First-principles data

At the r2SCAN ΔSCF on r2SCAN+rVV10 geometries level, a C atom (in a molecule with no bond to the surface; bonded to 2 H, N and C) of intact adsorbed (3-aminopropyl)triethoxysilane on amorphous SiO2 with a surface OH density of 4.1 nm⁻² (areal coverage of 0.69 per square nanometer) (remark: its lab check passed, but had no case like this; one small patch, and a learned potential made the glass; the surface is metastable, as it has a lower form) shows a C 1s binding energy (referenced to the vacuum level of the adsorbate-free surface, calibrated to one measured line) of 291.39 eV.